According to r2SCAN, the (11-20) AlB3As4 surface [R3m] (d_slab = 8.7 Å) has an electron affinity (EA) of 4.55 eV.
At the HISS level, the (001) Fr5HF4 surface [I4/m] (d_slab = 9.2 Å) shows an electron affinity (EA) of 0.57 eV.
At the PBEsol+D3 level, the (100) ordered CdS0.5Te0.5 surface [Pmn21] (d_slab = 13.1 Å) shows an electron affinity (EA) of 4.31 eV.
At the optB88-vdW level, the (001) CsC2N5 surface [C2/c] (d_slab = 15.0 Å) shows an electron affinity (EA) of 2.41 eV.
At the LDA+U level, the (10-10) SrNiO3 surface [P63mc] (d_slab = 13.9 Å) shows an electron affinity (EA) of 2.87 eV.
According to r2SCAN, the (100) surface of BaBF5 [Pmn21] (7.4 Å film) has an electron affinity (EA) of 1.07 eV.
According to WC, the (11-20) Ga2BP3 surface [P3m1] (d_slab = 7.3 Å) has an electron affinity (EA) of 4.47 eV.
According to PBEsol, Sb_Se in a sheet of ordered SnS1.5Se0.5 (sublattice concentration 1/6) (remark: doubtful) has an electron affinity (EA) of 5.85 eV.
According to r2SCAN, the (100) SrAl2Te4 surface [I422] (d_slab = 4.1 Å) has an electron affinity (EA) of 3.05 eV.
According to HSE12s, an atomically thin sheet of TaSe2H [R3m] (layer count 2) has an electron affinity (EA) of 3.61 eV.
At the HISS+SOC level, an atomically thin sheet of CuSe2Cl [P21/c] (1 monolayer) shows an electron affinity (EA) of 4.61 eV.
According to HSE12, the (100) ordered In0.2Al0.8P0.2Sb0.8 surface [I-4] (d_slab = 4.8 Å) (remark: doubtful) has an electron affinity (EA) of 4.99 eV.
At the PBEsol level, the (11-20) RbLiPdF6 surface [P312] (d_slab = 5.2 Å) shows an electron affinity (EA) of 6.59 eV.
In the lab, SrTiO3 (Pm-3m) shows an electron affinity of 3.9 eV. According to r2SCAN+D3(BJ), the (10-11) SrTiO3 surface [R-3] (d_slab = 8.9 Å) has an electron affinity (EA) of 0.73 eV.
According to HSE06, the (100) ordered ZnS0.8Te0.2 surface [I-4] (d_slab = 4.3 Å) has an electron affinity (EA) of 3.55 eV.
At the PBEsol level, the (100) ordered Zr0.5Ti0.5O2 surface [P-421m] (d_slab = 7.1 Å) shows an electron affinity (EA) of 4.84 eV.
At the optB88-vdW level, an atomically thin sheet of Y2CBr2 [R-3m] (1 monolayer) shows an electron affinity (EA) of 5.18 eV.
According to PBEsol, a thin film exposing the (100) face of Sr2In2O5 (around 14 Å in thickness, indices relative to the ordered structure's axes) has an electron affinity (EA) of 2.72 eV.
At the r2SCAN level, the (100) SrGaAlSe4 surface [P4/nbm] (d_slab = 7.7 Å) shows an electron affinity (EA) of 3.52 eV.
According to HSE06, the (010) ordered In0.5Al0.5Se surface [Cc] (d_slab = 13.0 Å) has an electron affinity (EA) of 3.57 eV.
At the HISS level, an atomically thin sheet of GeAs2Te4 [R-3m] (layer count 2) shows an electron affinity (EA) of 4.24 eV.
At the HSE06 level, the (010) LaO2 surface [C2/m] (d_slab = 10.2 Å) shows an electron affinity (EA) of 0.78 eV.
At the r2SCAN level, the (001) Pb4CdS5 surface [Immm] (d_slab = 10.3 Å) shows an electron affinity (EA) of 4.27 eV.
According to SG4, the (100) Hg3STe2 surface [Cmc21] (d_slab = 20.0 Å) has an electron affinity (EA) of 4.67 eV.
At the HSEsol level, the (11-20) MgCN2 surface [P63/mmc] (d_slab = 4.9 Å) shows an electron affinity (EA) of 1.82 eV.
At the HISS+SOC level, the (100) BaAgBi surface [P4/nmm] (d_slab = 7.5 Å) shows an electron affinity (EA) of 2.98 eV.
According to HSE06, the (001) surface of NaFeF3 [Pnma] (8.1 Å film) has an electron affinity (EA) of 2.06 eV.
According to HSE06, the (010) ordered In0.8Ga0.2P0.8As0.2 surface [Imm2] (d_slab = 6.2 Å) has an electron affinity (EA) of 4.58 eV.
At the r2SCAN level, the (010) ordered CdS0.75Se0.25 surface [Pmn21] (d_slab = 14.4 Å) shows an electron affinity (EA) of 4.43 eV.
According to HSE06+D3, an atomically thin sheet of ordered In0.5Ga0.5Se [C2/m] (layer count 2) has an electron affinity (EA) of 3.98 eV.
According to HSE06, the (110) Ag2CdSiSe2Te2 surface [Fmm2] (d_slab = 15.1 Å) has an electron affinity (EA) of 3.96 eV.
At the LDA level, the (11-20) ordered Mg0.5Cd0.5S0.5Se0.5 surface [P3m1] (d_slab = 10.4 Å) shows an electron affinity (EA) of 4.34 eV.